Simulation summary

Formula  Space group  Case  Functional  Remark  Result  measured
strontium titanium oxide SrTiO3  R-3, No. 148  (10-11) face, 17.8 Å thick  HSE06  -  surface energy 0.66 J/m2  -
Co-Pt-Cu compound CoPt3Cu2  Pmm2, No. 25  neutral Co antisite on the Pt site (next to 4 Co, 1 Cu and 7 Pt), cell size N_atoms = 36  PBEsol  -  density of states within about 0.4 eV of the Fermi level 1.008 states/eV per atom; spin polarisation near the Fermi level -35.79 %; net spin moment of the cell 15.3 μB; largest spin moment on one atom 1.904 μB  -
ordered Hf0.5Ti1.5SiC3  P3m1, No. 156  Zr at the Hf position, sublattice concentration 1/4  r2SCAN  -  lattice constant a 3.288 Å; lattice constant c 16.20 Å; mean distance from the doped site to its 4 nearest neighbours 2.139 Å; change in volume per atom 0.168 %  -
calcium lanthanum palladium phosphide CaLaPd5P2  P4/mmm, No. 123  Y at the La position, sublattice concentration 1/4  PBEsol  -  density of states within about 0.4 eV of the Fermi level 0.252 states/eV per atom  -
cobalt aluminum germanide Co2AlGe2  P-3m1, No. 164  (0001) face, 9.4 Å thick  v2-sregTM  -  work function 4.73 eV  -
VO2(R)  -  -  PBEsol+U  -  density of states within about 0.2 eV of the Fermi level 0.623 states/eV per atom; spin polarisation near the Fermi level 100 %; largest spin moment on one atom 1.188 μB  -
ordered Sr1.5Ca0.5Zn  P4/mmm, No. 123  neutral Ca vacancy defect, 24-atom host supercell, chemical potentials taken from the elemental phases  r2SCAN  -  defect formation energy 1.02 eV  -
VWFe2  -  (110) film, about 8 Å thick, with Mn for the outermost Fe  PBEsol  doubtful  net moment 0.28 μB/atom  -
Ir-Rh compound IrRh3  I4/mmm, No. 139  Mn at the Rh position (site 1 of 2), sublattice concentration 1/24  HSE06  doubtful  net spin moment of the cell 2.103 μB  -
ordered WS0.5Te1.5  Pmn21, No. 31  neutral S antisite on the W site (next to 6 Te), 24-atom host supercell, chemical potentials taken from the elemental phases  SevenNet-0 (machine-learned potential)  doubtful: it includes the strain energy of another functional's geometry  defect formation energy 0.46 eV  -
SrGe2I5Br  Cm  -  LDA  -  mean electron mass 0.52 m_e  -
1T-TiSe2  -  Re at the Ti position, 11.1% Re doping  HSE06  doubtful  net spin moment of the cell 2.825 μB; largest spin moment on one atom 1.909 μB  -
BaCaO2  Pnma  (010) surface, 9.2 Å film  HSEsol  -  calculated band gap 2.09 eV  -
HfGeO4  P-421m  (100) surface, 11.6 Å film  HSE06  -  ionization energy 8.57 eV  -
In-Sn compound In5Sn2  C2/m, No. 12  neutral H in an interstitial position, cell size N_atoms = 28  HSE03  -  density of states within about 0.4 eV of the Fermi level 0.428 states/eV per atom  -
PuRh3  Pm-3m  -  SCAN+rVV10  doubtful: it includes the strain energy of another functional's geometry  energy of formation -0.18 eV/atom  formation enthalpy = -198 kJ/mol (298 K, Knudsen effusion mass spectrometry)
In2Al5Sb7  I-4m2  neutral In vacancy, 28-atom cell  PBEsol  doubtful  net spin moment of the cell 0.247 μB; largest spin moment on one atom 0.021 μB  -
La-Ir-Pt compound La3IrPt  C2/m, No. 12  Fe at the Pt position, sublattice concentration 1/6  BEEF-vdW  -  density of states within about 0.4 eV of the Fermi level 0.764 states/eV per atom  -
(100) SrCo2PAs surface  I4mm, No. 107  7.6 Å thick  r2SCAN  doubtful  work function 3.87 eV  -
Ni3Au2In2  R-3m  (0001) surface, 6.7 Å film  LDA  doubtful: it includes the strain energy of another functional's geometry  surface energy 1.45 J/m2  -
Nb-Sn-Pb compound Nb2Sn3Pb  Fdd2, No. 43  -  r2SCAN  -  transverse speed of sound in a polycrystal 2.271 km/s; elastic Debye temperature 265.7 K  -
Nb2Ru  P-3m1  (11-20) surface, 4.5 Å film  HSE06  -  calculated band gap 0.00 eV  -
calcium scandium selenide CaScSe2  P4/nmm, No. 129  neutral Sc antisite on the Se site (next to 1 Ca and 5 Sc), 32-atom host supercell, chemical potentials taken from the elemental phases  HSE06  doubtful: it includes the strain energy of another functional's geometry  defect formation energy 6.66 eV  -
TiSn2S2Se4  P-3m1, No. 164  Cl at the Se position (next to 3 Ti), sublattice concentration 1/16  rVV10  doubtful: the moment doesn't fit the electron count, so bands are partly filled on this k-mesh  net spin moment of the cell 0.777 μB; largest spin moment on one atom 0.223 μB  -